formula & case & theory & remark & reaction energy at infinite separation of the adsorbed species [eV] \\
\hline
the reaction CHC(C)O* → CC(C)O* + H* on Mo(111) & - & r2SCAN+rVV10//rev-vdW-DF2 & not checked against measurements & 0.30 \\
reaction of adsorbed N,N'-dimethylacetamidinate with adsorbed HCOOH to give adsorbed N,N'-dimethylacetamidine and adsorbed HCOO on Ru(0001) & HMe-amd: N,N'-dimethylacetamidine, Me-amd: N,N'-dimethylacetamidinate & rev-vdW-DF2 & not checked against measurements & -0.72 \\